hexagonal CaIn2P2(10-10) deposited on tetragonal InGaAs2(100) [zincblende (110)]
functional: r2SCAN+rVV10 with HSE06 band edges
valence band offset of the film with respect to the substrate: 0.74 eV
conduction band offset of the film with respect to the substrate: 1.32 eV

SiGe(110) covered by Hf2Ni
functional: r2SCAN with HSE06 band edges
remark: this method failed its lab check
Schottky barrier height for electrons: 0.70 eV
Schottky barrier height for holes: 0.33 eV

Pnnm Pd2B(101) on P63mc ZnO(11-20)
functional: r2SCAN+rVV10 with HSE06 band edges
remark: this method failed a lab check: a barrier's change between two metals on one substrate
Schottky barrier height for electrons: 0.55 eV
Schottky barrier height for holes: 1.97 eV

Bi(0001)/zircon-type YVO4(100) stack
functional: r2SCAN+rVV10
remark: this method failed a lab check: a work of adhesion's change between two substrates
interface separation energy: 0.33 J/m2
W_adh (upper limit 2 × metal surface energy): 0.33 J/m2